First-principles data

optB88-vdW predicts that a Mo_Sb^0 center in MoHfSb [I4/mmm, #139] (supercell of 30 atoms) has an electronic DOS in a window of about ±0.4 eV centered on the Fermi energy of 0.480 states/eV per atom. r2SCAN+rVV10 gives a Br_Se center (site 5 of 5) in Pt3ZrSe5Te3 [P3m1, #156] (1 out of 15) an electronic DOS in a window of about ±0.4 eV centered on the Fermi energy of 0.354 states/eV per atom. HSE06 gives Li substituting for Cu in PtCu3 [Pm-3m] (1 in 24) an electronic DOS in a window of about ±0.4 eV centered on the Fermi energy of 0.263 states/eV per atom. r2SCAN+D3(BJ)-ATM gives an In_Ti center in B11 AgTi [P4/nmm, #129] (1 out of 16) an electronic DOS in a window of about ±0.4 eV centered on the Fermi energy of 0.518 states/eV per atom. PBEsol predicts that Al6GaInFe8 [Fmmm, #69] has an electronic DOS in a window of about ±0.4 eV centered on the Fermi energy of 1.130 states/eV per atom, a spin polarization near the Fermi level of -59.22 %, a maximum atom-resolved spin moment of 0.820 Bohr magnetons and an E_mix (ref. Fe4GaAl3 and Fe4InAl3, both Pmmm) of 7.404 meV per atom. HSEsol gives a Ni_Zn center in Zn4Pt4La3 [C2/m, #12] (1 out of 12) an electronic DOS in a window of about ±0.4 eV centered on the Fermi energy of 0.417 states/eV per atom. HSE06 gives CoIn3Au2Ni10 [Pmmm, #47] an electronic DOS in a window of about ±0.4 eV centered on the Fermi energy of 0.272 states/eV per atom, a spin polarization near the Fermi level of -13.48 % and a maximum atom-resolved spin moment of 2.385 Bohr magnetons. WC gives Pd2Cu3Ga8 [Cmmm] an electronic DOS in a window of about ±0.4 eV centered on the Fermi energy of 0.315 states/eV per atom. PBEsol predicts that Ga5AuTi6 [Immm, #71] has an electronic DOS in a window of about ±0.4 eV centered on the Fermi energy of 0.839 states/eV per atom, a G_H of 64.65 GPa, a modulus of elasticity (Hill average) of 167.3 GPa, a Poisson's ratio (Voigt–Reuss–Hill average) of 0.294, a polycrystalline longitudinal elastic wave velocity v_l of 5.424 km/s and a v_t (polycrystal) of 2.929 km/s. rev-vdW-DF2 gives an Ir_Pt^0 center in Pt2Ir3La [P6/mmm, #191] (supercell of 36 atoms) an electronic DOS in a window of about ±0.4 eV centered on the Fermi energy of 0.876 states/eV per atom. r2SCAN predicts that Nb5MoSn2 [P-4m2] has an electronic DOS in a window of about ±0.4 eV centered on the Fermi energy of 0.953 states/eV per atom. r2SCAN+rVV10 gives a V_Al^0 center (site 2 of 3) in AlCoRuNb [P4mm, #99] (supercell of 48 atoms) (remark: not the ground state) an electronic DOS in a window of about ±0.4 eV centered on the Fermi energy of 0.522 states/eV per atom, a spin polarization near the Fermi level of 26.28 % and a maximum atom-resolved spin moment of 1.716 Bohr magnetons. r2SCAN predicts that Ta substituting for Zr in Zr4NbGa3 [I4/mcm] (6.25% Ta) has an electronic DOS in a window of about ±0.4 eV centered on the Fermi energy of 0.877 states/eV per atom. PBEsol gives a V_Si^0 center in Ga2Ni5Si [I4/mmm, #139] (supercell of 32 atoms) (remark: doubtful: the average over energy may be far from the value at the Fermi level itself, and can even change the other way) an electronic DOS in a window of about ±0.4 eV centered on the Fermi energy of 0.799 states/eV per atom. PBEsol gives Si substituting for Ge in Sc4Ge2O [I4/mmm] (1 in 10) an electronic DOS in a window of about ±0.4 eV centered on the Fermi energy of 0.766 states/eV per atom. r2SCAN gives Mn2Ru5RhGa4 [Cm] (remark: not the ground state) an electronic DOS in a window of about ±0.4 eV centered on the Fermi energy of 0.570 states/eV per atom, a spin polarization near the Fermi level of 33.29 %, a maximum atom-resolved spin moment of 3.435 Bohr magnetons and an E_mix (ref. MnRh3Ga2 and MnRu3Ga2, both Cmmm) of 1.073 meV per atom.